When an Au dopant on a Ti site in L12 TiPd$_{3}$ (1 in 8) is calculated with r²SCAN, the length of lattice vector a is 3.903 Å, the mean distance between the dopant and its 12 nearest neighbours is 2.816 Å and the ΔV/V (per-atom volumes) is 0.770 %.

When TaIr5 (Cmmm) is calculated with r2SCAN+rVV10, the computed bandgap is 0.00 eV.

We ran BEEF-vdW on CaCdPH (P6$_{3}$mc) and found that its computed minimum direct band gap is 1.722 eV.

When the (11-20) surface of Ni3Cu (R-3m) (6.2 Å film) is calculated with r²SCAN (remark: doubtful: it includes the strain energy of another functional's geometry), the surface energy γ is 2.32 J m⁻².

We ran r²SCAN on MnAl4 (I4/m) (remark: doubtful) and found that its volume per atom is 14.5 Å³/atom.

When a neutral P vacancy in Ba$_{2}$ScP$_{2}$ (C2/c) (30-atom cell) is calculated with HSE06, the density of states N(E) averaged over approximately E$_{F}$ ± 0.4 eV is 0.596 states/eV per atom.

When a neutral Au vacancy (4-fold site) in La$_{2}$Au$_{3}$ZnGa$_{4}$ (P-4m2) (30-atom cell) is calculated with PBEsol, the density of states N(E) averaged over approximately E$_{F}$ ± 0.4 eV is 0.507 states/eV per atom.

We ran PET-MAD-S 1.6 (machine-learned potential) on Cs2PbF2Cl2 (I4/mmm) and found that its heat of formation is -2.40 eV atom⁻¹.

When a Re dopant on a Pd site in L12 PdCu$_{3}$ (Pm-3m) (1 in 8) is calculated with TM, the density of states N(E) averaged over approximately E$_{F}$ ± 0.4 eV is 0.505 states/eV per atom.

When Ta substituting for Fe in FeAl (Pm-3m) (1 in 16) is calculated with PBEsol, the substitution energy is 1.29 eV.

When the (001) facet of Ag$_{2}$Zn$_{3}$Ga$_{2}$ (C2/m) (19.6 Å film) is calculated with AM05, the computed bandgap is 0.00 eV.

We ran rev-vdW-DF2 on a neutral Nb-on-Mo antisite (site 2 of 5) in Nb3Mo5CN7 (Pm) (32-atom cell) and found that its density of states N(E) averaged over approximately E$_{F}$ ± 0.4 eV is 0.299 states/eV per atom.

We ran mBEEF on a Bi dopant on a Sb site in LaNiSb (P6$_{3}$/mmc) (1 in 8) and found that its density of states N(E) averaged over approximately E$_{F}$ ± 0.4 eV is 0.505 states/eV per atom.

We ran PBEsol on the (11-20) surface of AgNiS2 (P63/mmc) (8.3 Å film) and found that its density of states N(E) averaged over approximately E$_{F}$ ± 0.2 eV is 0.531 states/eV per atom.

We ran BLYP on the (100) facet of MoCo$_{2}$Pt (I-4m2) (3.7 Å film) and found that its work function is 4.08 eV.

We ran HSE06 on SrSnF$_{6}$ (Fm-3m) and found that its computed width of the largest electronic gap close to E$_{F}$ is 8.103 eV and its computed energy separation between the highest filled and lowest empty states is 8.103 eV.

When Nb$_{5}$MoSn$_{2}$ (P-4m2) is calculated with PBEsol+DMFT, the largest lasting magnetic moment of any d shell in the paramagnetic regime is 0.116 Bohr magnetons, the instantaneous d-shell moment (maximum over sites) is 1.783 Bohr magnetons and the m*/m$_{band}$ is 1.114.

When Al$_{2}$PBi (I-42d) is calculated with HSE06, the elastic stiffness coefficient c$_{44}$ is 49.04 GPa, the ν$_{H}$ is 0.259, the longitudinal acoustic velocity (polycrystalline average) is 4.900 km s⁻¹, the polycrystalline transverse sound velocity is 2.795 km s⁻¹ and the Debye temperature from elastic constants is 314.5 K.

We ran HISS on a Ga dopant on a Zn site in ZnC (P6$_{3}$/mmc) (25% Ga) and found that its density of states N(E) averaged over approximately E$_{F}$ ± 0.4 eV is 0.141 states/eV per atom.

When Al$_{5}$AsTeSe$_{3}$ (Imm2) is calculated with r²SCAN, the B$_{0}$ is 57 GPa.

We ran revTPSS on a sheet of Sn$_{2}$TeS$_{6}$ (P-31m) (1 layer) and found that its ionization potential is 6.12 eV.

When an As dopant on a P site (next to 3 Ir and 6 Mg) in MgIrP (P-62m) (16.7% As) is calculated with SCAN, the density of states N(E) averaged over approximately E$_{F}$ ± 0.4 eV is 0.234 states/eV per atom.

We ran PET-OMat-S (machine-learned potential) on a Re dopant on a Ge site in iron digermanide (I4/mcm) (1 in 16) and found that its substitution energy is 1.40 eV.

When the (001) surface of BaYBi (I4/mmm) (9.1 Å film) is calculated with LDA, the work function is 2.10 eV.